Simulation summary

Within PW6B95-D3(BJ)//ωB97X-D3(BJ), the product complex for the gas-phase ligand-exchange reaction TiBr₄ + Zn(C₂H₅)₂ → Ti(C₂H₅)Br₃ + Zn(C₂H₅)Br (2S+1 = 1) (remark: not checked against measurements) is found to have a H_rel (298 K, separated reactants as zero) of -80.9 kJ mol⁻¹.
gaseous InCl3(CO)⁺ (doublet, cation of: carbonyltrichloroindium) was studied in ωB97X-D3(BJ), where its zero-point vibrational energy equals 0.284 eV, its lowest vibrational frequency in the harmonic approximation equals 46 cm⁻¹ and its highest harmonic vibrational frequency equals 2364 cm⁻¹.
the gas-phase reaction MoO2Br2 + B(OH)(OSiH3)2 → MoO2(OB(OSiH3)2)Br + HBr (second reactant: a molecular model of boron's hydroxyl; surface modeled: silica) was studied in ωB97M-V//ωB97X-D3(BJ) (remark: another of the model's groups binds in the highest saddle, which may lie too low), where its Eckart tunneling coefficient of the highest-lying transition state at 100 °C equals 1.6, its Eckart tunneling coefficient of the highest-lying transition state at 200 °C equals 1.3, its Eckart tunneling coefficient of the highest-lying transition state at 300 °C equals 1.2 and its Eckart tunneling coefficient of the highest-lying transition state at 400 °C equals 1.2.
Within harmonic transition-state theory on optB88-vdW//rev-vdW-DF2, the reaction Al(CH3CH(CH2)CH3)* + H* → Al* + CH3CH(CH3)CH3* on Al-terminated θ-CuAl2(001) (remark: the same calculation in rev-vdW-DF2 missed its lab check on barriers) is found to have a log₁₀(k_−1/s⁻¹), reverse step, per site with θ = 1 for each reacting adsorbate, T = 300 °C of -2.9.
The removal of one surface atom as CuH(g) on initially bare Cu(110), after adsorbing 11.2 H per nm² (0.72 nm² cell) was studied in RPBE//r²SCAN+rVV10 (remark: not checked against measurements; an upper bound), where its removal energy of the most easily removed site found, with surface species providing any ligands equals 2.74 eV.
polar orthorhombic (Pca21) ZrO₂ with Sr on 6.25% of the cation sites and compensating vacancies on 3.12% of the O sites, with the dopants filling adjacent cation planes in turn, normal to the polar phase's b axis (unstrained Zr₃₀Sr₂O₆₂ supercell) was studied in DFT (LDA), where its mean static dielectric constant at fixed strain equals 24.6, its εaa(0) at fixed strain, a being the long axis equals 21.9, its εb at fixed strain (static) equals 25.1 and its clamped static relative permittivity along the polar axis c equals 26.8.
A Zn atom (neighbours O at 1.93, 1.93 and 2.04 Å; nearest metal Zn at 2.95 Å; 1.99 Å from the defect) at an O vacancy (charge +1; the missing O was bonded to 2 In and 2 Zn; nearest metals In at 1.7 Å, Zn at 2.0 Å, Zn at 2.3 Å, Ga at 3.0 Å and In at 3.1 Å) in amorphous multicomponent oxide with In, Ga and Zn cations in a mole ratio of 1:1:4 was studied in LAK on r²SCAN geometries (remark: not checked against measurements; a learned potential made the glass; the isotropic part lacks core polarization; this form is never the stable one in HSE06), where its ⁶⁷Zn isotropic hyperfine parameter A_iso equals 56.4 MHz, its ⁶⁷Zn hyperfine principal value (smallest in magnitude) equals 49.4 MHz, its intermediate-magnitude ⁶⁷Zn A-tensor principal component equals 50.8 MHz and its ⁶⁷Zn hyperfine tensor eigenvalue of greatest magnitude equals 69.1 MHz.
the reaction CH4* → CH3* + H* on Al-terminated RuAl(100) precovered with 5.6 CH3 per nm² (cell cross-section 1.07 nm^2) was studied in harmonic transition-state theory on rev-vdW-DF2 (remark: this method missed its lab check on clean surfaces' barriers), where its log10 k_fwd (s⁻¹) at 200 °C equals -3.6, its log10 k_fwd (s⁻¹) at 300 °C equals -1.1, its log10 k_fwd (s⁻¹) at 400 °C equals 0.6 and its log10 γ (reaction probability per gas-phase collision with the surface, no blocking by the layer, 300 °C) equals -13.2.
A recoiling Si atom in Si (space group Fd3̄m, No. 227) (primary knock-on atom with 4 bonds to Si, given 15.7 eV of kinetic energy along [-1 -0.32 -0.49], 54° from head-on with a bonded neighbor, aimed 0.6 Å wide of the Si atom 4.5 Å ahead, one 144-atom simulation at 0 K) was studied in r²SCAN molecular dynamics (remark: from the last frame, without relaxing), where its number of surviving Si vacancies equals 1, its final count of defect atoms (interstitials + shifted atoms + antisites) equals 1, its like-atom replacement count equals 0.00 and its final PKA displacement equals 4.5 Å.
Within B2GP-PLYP-D3(BJ)//ωB97X-D3(BJ), gaseous Co(EtCp) (name: (ethylcyclopentadienyl)cobalt) (remark: this method's mean absolute error is over its lab check's limit) is found to have an AIE of 6.85 eV.
A free-standing 0.76 nm thick (10-10) film of WC (space group P6̄m2, No. 187) ([12̄10] transport at 300 K, 6 atomic planes, top and bottom surfaces differ, upper one terminated by C) was studied in PBEsol + non-self-consistent spin-orbit coupling on rescaled r²SCAN geometries (remark: not checked against measurements; a lower magnetic state may have been missed; functionals differ widely on its moments), where its width-normalized ballistic conductance equals 11.1 G₀/nm, its specific ballistic conductance Gb/A equals 1.14 ×10¹⁵ S/m², its per-area ballistic conductance ratio (G/A)/(G/A)_bulk equals 3.82 and its electrical conductivity normalized to the bulk value for the same constant relaxation time equals 3.35.
Within PBEsol on rescaled r²SCAN geometries, a free-standing 1.23 nm thick (111) film of CoSi₂ (space group Fm3̄m, No. 225) (12-atomic-layer slab, both surfaces Si-terminated, unrelaxed spacing of 0.77 Å to the subsurface Co layer, ordered O adlayer (8.2 atoms/nm²) on the top surface, T = 300 K, transport along [12̄1]) (remark: not checked against measurements) is found to have a width-normalized ballistic conductance of 11.1 G₀/nm, a specific ballistic conductance Gb/A of 0.699 ×10¹⁵ S/m², a per-area ballistic conductance ratio (G/A)/(G/A)_bulk of 0.854, an electrical conductivity normalized to the bulk value for the same constant relaxation time of 0.580 and a ballistic conductance ratio G/G_clean (same crystallographic direction) of 0.818.
Within HISS, O vacancy in the vicinity of the a-Al₂O₃/a-HfO₂ interface (at a depth of 1.7 Å in amorphous HfO₂ from interface 2, with 1 Al and 2 Hf nearest neighbors, EF = E_VBM of a-HfO₂, relative to molecular O₂) (remark: one site in one model; not converged with the cell's size; not checked against measurements) is found to have a formation energy for a defect charge of -1 of 12.47 eV.
Within DFT-HSE06, YIrSn (space group Pnma, No. 62) (r2SCAN-relaxed structure, b < a < c) is found to have a ballistic conductance per unit area across the (001) plane of 0.274 ×10¹⁵ S/m², a ballistic conductance per unit area across the (100) plane of 0.476 ×10¹⁵ S/m², a ballistic conductance per unit area across the (010) plane of 0.423 ×10¹⁵ S/m², a ballistic conductance per unit area across the (110) plane of 0.467 ×10¹⁵ S/m², a ballistic conductance per unit area across the (101) plane of 0.437 ×10¹⁵ S/m² and a ballistic conductance per unit area across the (011) plane of 0.396 ×10¹⁵ S/m².
Within r²SCAN+rVV10, the etch step *Ir + *O → IrO(g) (the Ir is an adatom, and takes O from the terrace) on Ir(111) with a terrace O density of 1.0 per nm² (1.02 nm^2 surface supercell) (remark: not checked against measurements) is found to have a reaction energy with the adsorbed products as the final state of -0.05 eV and a ΔEr to the lowest-energy adsorbed product found of -1.18 eV.
Within r²SCAN+rVV10, polar orthorhombic (Pca21) Hf0.5Zr0.5O2 with Al on 6.25% of the cation sites and Ta on 6.25% of the cation sites ((001) film at -2% biaxial strain, one quasi-random Hf14Zr14Al2Ta2O64 cell) is found to have a mass per unit volume of 8.412 g/cc and an effective phonon frequency of the polar modes of 328 cm⁻¹.
the activated complex for hydrogen diffusion into the (110) face of molybdenum (H at 1.8 at./nm², between its strongest binding sites 0 to 2.15 Å and 2.15 to 4.3 Å under the surface) was studied in rev-vdW-DF2, where its frequency ν of the softer of the two H vibrations perpendicular to the diffusion path, host held fixed equals 1281 cm⁻¹ and its wavenumber ν̃ of the higher of two localised H modes across the path in a static lattice equals 2050 cm⁻¹.
a single Ti adatom on graphene (unreacted with the surface) was studied in r²SCAN+rVV10 (remark: this method missed its lab check), where its atomic binding energy to the surface, referenced to the atom in vacuum (positive if bound) equals 1.47 eV.
Within LAK, TiAl2 (space group I41/amd) (r2SCAN structure) is found to have an average Fermi velocity of 5.06 ×10⁵ m/s.
Within r²SCAN on r²SCAN+rVV10 geometries, one H2 molecule in amorphous hydrogenated silicon carbonitride (a-SiCN:H) containing 21 at.% hydrogen (Si₄₆N₃₂C₂₆H₂₈ model) (passing through a ring of 9 Si, 4 C and 5 N at one cell's bottleneck, centered 1.55 Å from the nearest atom of the glass before gas insertion, closest approach H to H 1.71 Å) (remark: not checked against measurements; the glass is a bond-switching model; for the intact gas, which may also react with the glass) is found to have an overall permeation barrier along the optimal minimum-energy path (MEP) through the glass, referenced to the isolated gas species of 0.95 eV and a diffusion barrier (highest point on the lowest-barrier path through the glass, relative to the lowest-energy site) of 0.97 eV.
Within ωB97M-V/SMD//B3LYP-D4, H₂O + Si(OH)₂(CH₂SiH₃)₂ → SiH₃(CH₃) + Si(OH)₃(CH₂SiH₃) (in water) (purely implicit solvation in pure water, undissociated molecules at 1 M) (remark: checked against only a few measurements) is found to have a Gibbs free energy of reaction at 25 °C of -98.0 kJ mol⁻¹ and an electronic energy difference ΔEel (products minus reactants) of -82.6 kJ mol⁻¹.
Within transition-state theory on r²SCAN+rVV10, the reaction O-H* + HfCp(OMe)3 → O-Hf(C5H5)(OMe)2* + MeOH (HfCp(OMe)3 = (cyclopentadienyl)trimethoxohafnium) on amorphous Ta₂O₅ surface bearing 4.7 OH groups per nm² (10 Pa gas pressure, 1.27 nm² cell) (remark: this method missed its lab check on sticking probabilities; includes a rearrangement of the surface; one patch of a glass that a learned potential made; the slab has a lower form; with estimated vibrations) is found to have a kB T² d ln k/dT for the reaction from the adsorbed state at 250 °C of 0.58 eV, a log10 of the prefactor of the reaction from the adsorbed state in s⁻¹ at 250 °C of 14.2 and a log10 of the rate constant from the adsorbed state in s⁻¹ at 250 °C of 8.6.
An Al_{Ti} center in rutile (TiO₂) was studied in DD-RSH-CAM (remark: this method missed its lab check), where its (0/−1) acceptor level above the valence band equals 0.97 eV and its (0/−1) acceptor level below the conduction band equals 3.11 eV.
Within transition-state theory on r²SCAN+rVV10, bis(cyclopentadienyl)dimethylhafnium adsorbed on SiOCH model surface of methylated a-SiO₂ (2.8 Si-CH₃/nm², 1.4 OH/nm²) (simulation cell cross-section 1.45 nm²) (remark: not checked against measurements; one patch of a glass that a learned potential made; the slab may have a lower form) is found to have an Arrhenius activation energy for molecular desorption (250 °C) of 0.63 eV, a log10 of the attempt frequency for molecular desorption in s⁻¹ at 250 °C of 18.0, a log10(k_des/s⁻¹) for molecular desorption at 150 °C of 10.4, a log10(k_des/s⁻¹) for molecular desorption at 250 °C of 11.9 and a log10(k_des/s⁻¹) for molecular desorption at 350 °C of 12.9.